Calculated properties

Compound  Symmetry  Case  Theory  Result
infinite-layer SrCuO2  P4/mmm  +2.4% uniaxial strain along [110]  r2SCAN  density of electronic states g(E) within roughly 0.2 eV on either side of the Fermi level 0.179 states/eV per atom; Fermi velocity averaged over the Fermi surface 6.772 10⁵ m/s; unscreened plasma energy averaged over polarisation directions 4.083 eV; ρ × λ (directional average) 20.59 10⁻¹⁶ Ω m²; energy relative to the unstrained structure 6.154 meV/atom; applied uniaxial stress (σ > 0 for tension) 6.247 GPa
CsCl-type ZnRh  -  -  TM  density of electronic states g(E) within roughly 0.2 eV on either side of the Fermi level 0.679 states/eV per atom; Fermi velocity averaged over the Fermi surface 5.269 10⁵ m/s; unscreened plasma energy averaged over polarisation directions 7.112 eV; ρ × λ (directional average) 7.370 10⁻¹⁶ Ω m²
TiMoHf₂N₂  No. 38  -  r2SCAN  density of electronic states g(E) within roughly 0.2 eV on either side of the Fermi level 0.482 states/eV per atom; unscreened plasma energy averaged over polarisation directions 3.499 eV; ρ × λ (directional average) 15.80 10⁻¹⁶ Ω m²
V₂ZrC₂  No. 71  using the TiV₂C₂ cell parameters  PBEsol  density of electronic states g(E) within roughly 0.2 eV on either side of the Fermi level 0.387 states/eV per atom
lanthanum nitride  No. 194  using the YN cell parameters  LAK  density of electronic states g(E) within roughly 0.2 eV on either side of the Fermi level 0.163 states/eV per atom; Fermi velocity averaged over the Fermi surface 3.469 10⁵ m/s
AlGaZnRu  No. 216  -  optB88-vdW  density of electronic states g(E) within roughly 0.2 eV on either side of the Fermi level 0.630 states/eV per atom; Fermi velocity averaged over the Fermi surface 4.797 10⁵ m/s
ordered AuGaSe₁.₅Te₀.₅  No. 160  -  rVV10  density of electronic states g(E) within roughly 0.2 eV on either side of the Fermi level 0.415 states/eV per atom
Hf₃GeSn₂  No. 156  -  optB88-vdW  density of electronic states g(E) within roughly 0.2 eV on either side of the Fermi level 0.593 states/eV per atom